Simulation summary

crystal  case  theory  remark  smallest bonded Ru–Ru distance [Å]  longest Ru–Ru bond length [Å]  distance from surface Ru to the bonded N atom of the adsorbate [Å]
Ru(0001), with a quarter layer of O in hcp hollows (2×2)  surface Ru atom (bonded to 9 Ru, and to N of the adsorbate; 1.1 Å below the adsorbate-free surface's top heavy atom; one of 2 alike) beside reacted Sn(NMe2)4 (split into C6H18N3Sn (on Ru) and C2H6N (on Ru)), coverage 0.99 per nm²  r2SCAN+rVV10  other products may be lower  2.62  2.73  2.26